Calculated properties

With PET-OMat-S (machine-learned potential), we obtain for zinc-blende AlN (+0.75% uniaxial strain along [111]) an E_strain of 0.733 meV/atom and an axial stress under uniaxial loading (tensile positive) of 2.979 GPa. Calculations on TiSiO4 (Cmmm) (+0.5% biaxial strain in the (010) plane) with DFT-PBE yield a harmonic average of the effective mass of holes over crystal directions of 1.902 m_e, an E_strain of 1.060 meV/atom and an average in-plane stress (tensile positive) of 3.550 GPa. Calculations on Ba2SrTi3O9 (Cmmm) (at 20 GPa) with DFT-PBE yield a harmonic average of the effective mass of holes over crystal directions of 1.058 m_e. Calculations on PtCo5Pd2 (P3m1) with DFT-PBEsol yield a total magnetic moment per atom of 1.1 μB per atom. With DFT-PBEsol, we obtain for MgPb2TeO6 (Fm-3m) (+1.5% biaxial strain in the (001) plane) an E_strain of 4.025 meV/atom and an average in-plane stress (tensile positive) of 3.291 GPa. Calculations on SnGeSe4 (P2/m) with DFT (LDA) yield a calculated band gap of 0.0 eV. Calculations on TlGa2P3 (I-4m2) with PET-OMat-S (machine-learned potential) yield a cell volume per atom of 23 A^3/atom. Calculations on orthorhombic GaIn3SbAs3 (Pmm2) (+2% biaxial strain in the (001) plane) with DFT-r2SCAN yield a cell volume per atom of 29 A^3/atom. With DFT-r2SCAN, we obtain for triclinic Ga4Al2P3As3 (P1) (remark: doubtful) an electron effective mass m* of 0.38 m_e. Calculations on In2AlGaAs3Sb (Amm2) (Amm2 order with 100% unlike pairs) with PET-MAD-S 1.6 (machine-learned potential) yield a heat of formation of -0.4 eV/atom. With PET-MAD-S 1.6 (machine-learned potential), we obtain for tetragonal Zn2SnTe3 (I4/mmm) (remark: without LO-TO splitting) a highest phonon wavenumber at q = 0 (without LO–TO splitting) of 134 cm^-1. Calculations on a two-dimensional (2D) nanosheet of GeCl2 with revPBE yield an EA of 4.3 eV.